According to PBEsol ΔSCF on r2SCAN+rVV10 geometries, a Si atom (in C3H9Si; bonded to 3 C, and to O of the surface) of reacted SiHMe3 (split into C3H9Si (on O) and OH (with O from the slab, with no bond to the surface)) on pristine Cu<sub>2</sub>O(111) (surface concentration Γ = 0.81 nm⁻²) (remark: not checked against measurements; another termination may be more stable; the surface is metastable, as it has a lower form; includes a rearrangement of the slab; other products may be lower) has a core-level Si 2p3/2 binding-energy shift (relative to Si bonded to H and 3 C in gaseous SiHMe3) of 0.44 eV.
According to RPBE ΔSCF on r2SCAN+rVV10 geometries, a Si atom (bonded to 2 H and 2 Cl, and to N of the surface) of intact adsorbed SiH2Cl2 on clean c-TaN(100) with a distorted structure (surface concentration Γ = 0.65 nm⁻²) (remark: not checked against measurements; the thin slab distorts; the surface is metastable, as it has a lower form; the slab is probably too thin, so it may be 0.4 eV off; at best metastable, as a reacted form is lower) has a vacuum-referenced Si 2p3/2 binding-energy shift (work function of the adsorbate-free surface added) vs. gas-phase SiH<sub>2</sub>Cl<sub>2</sub> (Si bonded to 2 H and 2 Cl) of -3.46 eV.
At the PBEsol ΔSCF on r2SCAN+rVV10 geometries level, a Si atom (bonded to H and 2 N, and to 2 Ru of the surface) of intact adsorbed SiH2(NEt2)2 on Ru(0001)-p(2×2)-O (θ = 1/4, hcp sites) (surface concentration Γ = 0.57 nm⁻²) (remark: not checked against measurements; partly dissociated, with a bond stretched by over 18%; at best metastable, as a reacted form is lower; a bond of the surface opens) shows a core-level Si 2p3/2 binding-energy shift (relative to Si bonded to 2 H and 2 N in gaseous SiH2(NEt2)2, after adding the adsorbate-free surface's work function) of -0.18 eV.
At the PBEsol ΔSCF on r2SCAN+rVV10 geometries level, a Si atom (in Cl5Si2; bonded to 3 Cl and Si) of the adsorbed product of the step O-H* + Si2Cl6 → O-Si(SiCl3)Cl2* + HCl (SiCl3 = trichlorosilyl) on surface-hydroxylated anatase TiO<sub>2</sub>(001) (4.7 OH_t/nm²) (surface concentration Γ = 0.78 nm⁻²) (remark: not checked against measurements; the real surface's full reconstruction is left out; the product may have lower forms) shows a ΔBE(Si 2p3/2) vs. Si bonded to 3 Cl and Si in Si<sub>2</sub>Cl<sub>6</sub>(g) of -1.14 eV.
According to HSE06 ΔSCF on r2SCAN+rVV10 geometries, a Si atom (bonded to 2 H and 2 I) of intact adsorbed SiH2I2 on bare (0001)-oriented β-Si<sub>3</sub>N<sub>4</sub> surface (surface concentration Γ = 0.67 nm⁻²) (remark: not checked against measurements; the surface is metastable, as it has a lower form; at best metastable, as a reacted form is lower) has a ΔBE(Si 2p3/2) vs. Si bonded to 2 H and 2 I in SiH<sub>2</sub>I<sub>2</sub>(g) of -0.07 eV.
At the HSE06 ΔSCF on r2SCAN+rVV10 geometries level, a Si atom (in SiH3; bonded to 3 H, and to O of the surface) of reacted SiH4 (split into SiH3 (on O) and H (on Zn)) on hydroxylated (0001) slab of wurtzite ZnO (bridging OH: 5.6 nm⁻²) (surface concentration Γ = 0.92 nm⁻²) (remark: not checked against measurements; the slab has an unscreened polarization field; other products may be lower) shows a Si 2p3/2 binding energy shift relative to Si bonded to 4 H in gas-phase SiH<sub>4</sub> of -3.24 eV.
According to HSE06 ΔSCF on r2SCAN+rVV10 geometries, a Si atom (bonded to 2 H and 2 I, and to 2 O of the surface) of intact adsorbed SiH2I2 on monoclinic ZrO<sub>2</sub>(-111) hydroxylated to 4.5 bridged OH groups/nm² (surface concentration Γ = 0.75 nm⁻²) (remark: not checked against measurements; at best metastable, as a reacted form is lower; a bond of the surface opens) has a ΔBE(Si 2p3/2) vs. Si bonded to 2 H and 2 I in SiH<sub>2</sub>I<sub>2</sub>(g) of -1.97 eV.
According to r2SCAN ΔSCF on r2SCAN+rVV10 geometries, a Si atom (in C3H9Si; bonded to 3 C, and to O of the surface) of reacted SiMe3Cl (split into C3H9Si (on O) and Cl (on In)) on (111) facet of In<sub>2</sub>O<sub>3</sub> in the bixbyite structure, hydroxylated to 3.4 bridging OH per nm² (surface concentration Γ = 0.56 nm⁻²) (remark: not checked against measurements; other products may be lower) has a Si 2p3/2 CLS (ref.: Si bonded to 3 C and 1 Cl in gas-phase TMSCl) of -2.65 eV, an initial-state part of the Si 2p3/2 shift relative to Si bonded to 3 C and Cl in gaseous SiMe3Cl of -1.69 eV and a screening contribution to the Si 2p3/2 binding-energy shift relative to Si bonded to 3 C and Cl in chlorotrimethylsilane vapour of -0.96 eV.
According to PBEsol ΔSCF on r2SCAN+rVV10 geometries, a Si atom (in SiH3; bonded to 3 H, and to As of the surface) of the adsorbed product of the step SiH3(NiPr2) → SiH3* + NiPr2* on bare InAs(110) (coverage 0.64 per nm²) (remark: not checked against measurements; the product may have lower forms) has a ΔBE(Si 2p3/2) vs. Si bonded to 3 H and N in SiH<sub>3</sub>(NiPr<sub>2</sub>)(g) of -1.23 eV.
At the r2SCAN ΔSCF on r2SCAN+rVV10 geometries level, a Si atom (bonded to 3 Cl and Si, and to 2 O of the surface) of intact adsorbed Si2Cl6 on amorphous HfO2 with 6.7 OH per nm² (coverage 0.84 per nm²) (remark: not checked against measurements; one small patch, and a learned potential made the glass; at best metastable, as a reacted form is lower) shows a ΔBE(Si 2p3/2) vs. Si bonded to 3 Cl and Si in Si<sub>2</sub>Cl<sub>6</sub>(g) of -2.23 eV, an initial-state contribution to the Si 2p3/2 core-level shift relative to Si bonded to 3 Cl and Si in gas-phase Si<sub>2</sub>Cl<sub>6</sub> of -1.12 eV and a final-state contribution to the Si 2p3/2 core-level shift relative to Si bonded to 3 Cl and Si in gas-phase Si<sub>2</sub>Cl<sub>6</sub> of -1.11 eV.
According to PBEsol ΔSCF on r2SCAN+rVV10 geometries, a Si atom (bonded to 2 C and 2 Cl) of intact adsorbed SiMe2Cl2 on p(2×2)-O/Ir(111) (0.25 ML, fcc hollow) (surface concentration Γ = 0.98 nm⁻²) (remark: not checked against measurements; at best metastable, as a reacted form is lower) has a core-level Si 2p3/2 binding-energy shift (relative to Si bonded to 2 C and 2 Cl in gaseous SiMe2Cl2, after adding the adsorbate-free surface's work function) of -0.71 eV.
At the PBEsol ΔSCF on r2SCAN+rVV10 geometries level, a Si atom (in Cl5Si2; bonded to 2 Cl and Si, and to Al of the surface) of reacted Si2Cl6 (split into Cl5Si2 (on Al) and Cl (on Al)) on bare Al(111) surface (surface concentration Γ = 0.91 nm⁻²) (remark: not checked against measurements; other products may be lower) shows a vacuum-referenced Si 2p3/2 binding-energy shift (work function of the adsorbate-free surface added) vs. gas-phase Si<sub>2</sub>Cl<sub>6</sub> (Si bonded to 3 Cl and Si) of -3.87 eV.
At the r2SCAN ΔSCF on r2SCAN+rVV10 geometries level, a Si atom (bonded to 4 Br, and to N of the surface) of intact adsorbed SiBr4 on pristine TiN(100) (surface concentration Γ = 0.86 nm⁻²) (remark: not checked against measurements; partly dissociated, with a bond stretched by over 18%; at best metastable, as a reacted form is lower) shows an E<sub>B</sub>(Si 2p3/2) + Φ(adsorbate-free surface) − E<sub>B</sub>(Si 2p3/2 of Si bonded to 4 Br in gas-phase SiBr<sub>4</sub>) of -6.11 eV, an initial-state Si 2p3/2 binding energy shift (vs. Si bound to 4 Br in gaseous SiBr<sub>4</sub>, work function of the adsorbate-free surface added) of -3.76 eV and a final-state (FS) term of the Si 2p3/2 CLS (ref. Si bound to 4 Br in SiBr<sub>4</sub> gas, adsorbate-free surface WF added) of -2.35 eV.
According to r2SCAN ΔSCF on r2SCAN+rVV10 geometries, a Si atom (in Cl2HSi; bonded to H and 2 Cl, and to O of the surface) of reacted SiHCl3 (split into Cl2HSi (on La and O) and Cl (on La)) on bare hexagonal La2O3(0001) (coverage 0.83 per nm²) (remark: not checked against measurements; other products may be lower; a little less sure, as it converged slowly) has a Si 2p3/2 BE relative to that of Si coordinated to H and 3 Cl in SiHCl<sub>3</sub> vapor of -2.25 eV and a silicon 2p3/2 shift, final-state (screening) part, relative to Si bonded to H and 3 Cl in gaseous SiHCl<sub>3</sub> of -1.07 eV.
According to PBEsol ΔSCF on r2SCAN+rVV10 geometries, a Si atom (in SiH3; bonded to 3 H, and to O of the surface) of the adsorbed product of the step O-H* + SiH3(NiPr2) → O-SiH3* + HNiPr2 on (110) surface of GaAs with one OH group bound to each outermost gallium atom and one hydrogen atom to each outermost arsenic atom (surface concentration Γ = 0.74 nm⁻²) (remark: not checked against measurements; the surface is metastable, as it has a lower form; the product may have lower forms) has a ΔBE(Si 2p3/2) vs. Si bonded to 3 H and N in SiH<sub>3</sub>(NiPr<sub>2</sub>)(g) of -0.67 eV.
At the HSE06 ΔSCF on r2SCAN+rVV10 geometries level, a Si atom (in a molecule with no bond to the surface; bonded to N and 3 C; one of 2 alike) of intact adsorbed SiMe3(NHSiMe3) on pristine MgO(100) (surface concentration Γ = 0.71 nm⁻²) (remark: not checked against measurements) shows a ΔBE(Si 2p3/2) relative to Si bonded to N and 3 C in gas-phase SiMe3(NHSiMe3) of -0.49 eV.
According to PBEsol ΔSCF on r2SCAN+rVV10 geometries, a Si atom (in C3H9Si; bonded to 3 C, and to Si of the surface) of reacted SiMe3F (split into C3H9Si (on Si and Ti) and F (on Ti)) on bare, unpassivated (001) surface of the C54 polymorph of TiSi<sub>2</sub> (surface concentration Γ = 0.64 nm⁻²) (remark: not checked against measurements; the thin slab distorts; the surface is metastable, as it has a lower form; other products may be lower) has a core-level Si 2p3/2 binding-energy shift (relative to Si bonded to F and 3 C in gaseous SiMe3F, after adding the adsorbate-free surface's work function) of -3.09 eV.
At the PBEsol ΔSCF on r2SCAN+rVV10 geometries level, a Si atom (in Cl5Si2; bonded to 2 Cl and Si, and to O of the surface) of the adsorbed product of the step O-H* + Si2Cl6 → O-Si(SiCl3)Cl2* + HCl (SiCl3 = trichlorosilyl) on hydroxylated rutile SnO<sub>2</sub>(110) with terminal OH groups at 4.7 per nm² and bridging OH groups at 4.7 per nm² (surface concentration Γ = 0.78 nm⁻²) (remark: not checked against measurements; the product may have lower forms) shows a ΔBE(Si 2p3/2) vs. Si bonded to 3 Cl and Si in Si<sub>2</sub>Cl<sub>6</sub>(g) of -1.83 eV.
At the PBEsol ΔSCF on r2SCAN+rVV10 geometries level, a Si atom (in C4H11O3Si; bonded to 3 O, and to O of the surface) of the adsorbed product of the step O-Si(OEt)3* + H2O → O-Si(OH)(OEt)2* + EtOH (earlier: Si(OEt)4 binds at O-H and loses OEt as EtOH) on amorphous InGaZnO4 with 6.9 OH per nm² (coverage 0.86 per nm²) (remark: not checked against measurements; one small patch, and a learned potential made the glass; the surface is metastable, as it has a lower form; the product may have lower forms) shows a core-level Si 2p3/2 binding-energy shift (relative to Si bonded to 4 O in gaseous Si(OEt)4) of -1.12 eV.
According to r2SCAN ΔSCF on r2SCAN+rVV10 geometries, a Si atom (in Cl2HSi; bonded to H and 2 Cl, and to O of the surface) of reacted SiH2Cl2 (split into Cl2H2OSi (with OH from the slab, with no bond to the surface) and H (on Ge)) on Ge(100)-(2×1), with one OH and one H on each dimer, and every OH on the same side of the row (coverage 0.78 per nm²) (remark: not checked against measurements; other products may be lower) has a ΔBE(Si 2p3/2) vs. Si bonded to 2 H and 2 Cl in SiH<sub>2</sub>Cl<sub>2</sub>(g) of -1.17 eV, an initial-state term of the Si 2p3/2 BE shift against Si with bonds to 2 H and 2 Cl in SiH<sub>2</sub>Cl<sub>2</sub> vapour of 0.05 eV and a Si 2p3/2 binding energy shift due to final-state effects (reference: Si attached to 2 H and 2 Cl in an isolated SiH<sub>2</sub>Cl<sub>2</sub> molecule) of -1.22 eV.
At the r2SCAN ΔSCF on r2SCAN+rVV10 geometries level, a Si atom (in CH4Si; bonded to H and C, and to 2 O of the surface) of the adsorbed product of the step O-H* + O-SiH2Me* → (O)2SiHMe* + H2 (earlier: SiH3Me binds at O-H and loses H as H2) on a-SiO<sub>2</sub> functionalized with OH at 4.1 groups/nm² (surface concentration Γ = 0.69 nm⁻²) (remark: not checked against measurements; one small patch, and a learned potential made the glass; the surface is metastable, as it has a lower form; the product may have lower forms) shows a core-level Si 2p3/2 binding-energy shift (relative to Si bonded to 3 H and C in gaseous SiH3Me) of 1.27 eV, an initial-state part of the Si 2p3/2 shift (relative to Si bonded to 3 H and C in gaseous SiH3Me) of 1.94 eV and a final-state (screening) part of the Si 2p3/2 shift (relative to Si bonded to 3 H and C in gaseous SiH3Me) of -0.67 eV.
According to PBEsol ΔSCF on r2SCAN+rVV10 geometries, a Si atom (in C4H13N2Si; bonded to H and 2 N, and to N of the surface) of the adsorbed product of the step N-H* + SiH(NMe2)3 → N-SiH(NMe2)2* + HNMe2 on (10-10) surface of AlN with one NH<sub>2</sub> group bound to each outermost aluminum atom and one hydrogen atom to each outermost nitrogen atom (surface concentration Γ = 1.08 nm⁻²) (remark: not checked against measurements; the product may have lower forms) has a Si 2p3/2 CLS vs. Si bonded to H and 3 N in gas-phase SiH(NMe2)3 of -1.18 eV.
At the RPBE ΔSCF on r2SCAN+rVV10 geometries level, a Si atom (bonded to O and 3 C) of intact adsorbed SiMe3(OH) on bare Cu(111) (coverage 1.14 per nm²) (remark: not checked against measurements; the hole is probably overscreened in this small cell) shows a core-level Si 2p3/2 binding-energy shift (relative to Si bonded to O and 3 C in gaseous SiMe3(OH), after adding the adsorbate-free surface's work function) of -0.45 eV.
According to HSE06 ΔSCF on r2SCAN+rVV10 geometries, a Si atom (in Cl2HSi; bonded to H and 2 Cl, and to O of the surface) of reacted SiHCl3 (split into Cl2HSi (on Ga and O) and Cl (on Ga)) on bare (010)-oriented β-Ga<sub>2</sub>O<sub>3</sub> surface (surface concentration Γ = 0.73 nm⁻²) (remark: not checked against measurements; the surface is metastable, as it has a lower form; other products may be lower) has a Si 2p3/2 BE relative to that of Si coordinated to H and 3 Cl in SiHCl<sub>3</sub> vapor of -0.37 eV.